Calculated properties

We ran r2SCAN ΔSCF on a complex of P substituting for S and Nb substituting for Mo in 2H-molybdenum disulfide (2H polytype, at the measured lattice, charge 0, atom: Nb with 5 S at 2.44 to 2.45 Å and 1 P at 2.46 Å, part of the defect) (remark: such values missed their lab check, which had only other elements) and found that its core-level Nb 3d binding-energy shift (relative to Nb on Mo's site at charge -1) is 0.03 eV, its initial-state part of the Nb 3d shift (relative to Nb on Mo's site at charge -1) is 0.14 eV and its final-state (screening) part of the Nb 3d shift (relative to Nb on Mo's site at charge -1) is -0.11 eV.